First-principles data

According to harmonic transition-state theory on optB88-vdW//rev-vdW-DF2, the reaction Me-amd* + O* → CH3NC(CH3)NCH2* + OH* on Ru(0001) (Me-amd: N,N'-dimethylacetamidinate) (remark: the same calculation in rev-vdW-DF2 missed its lab check on barriers) has a log10 of the forward rate constant in s⁻¹ (200 °C, per site at unit coverages) of -0.6, a log10 of the forward rate constant in s⁻¹ (300 °C, per site at unit coverages) of 1.8, a log10 of the forward rate constant in s⁻¹ (400 °C, per site at unit coverages) of 3.5 and a log10 of the backward rate constant in s⁻¹ (300 °C, per site at unit coverages) of 4.2. At the harmonic transition-state theory on r²SCAN+rVV10//rev-vdW-DF2 level, the elementary step *MoO2I2 + *BH2 → *MoO2I + *BH2I on the Mo(110) surface (remark: the same calculation in rev-vdW-DF2 missed its lab check on barriers; no saddle, and the path may rise further; a reactant or product has no intact minimum) shows a log10 of the forward rate constant in s⁻¹ (200 °C, per site at unit coverages) of -5.6, a log10 of the forward rate constant in s⁻¹ (300 °C, per site at unit coverages) of -2.4 and a log10 of the forward rate constant in s⁻¹ (400 °C, per site at unit coverages) of -0.2.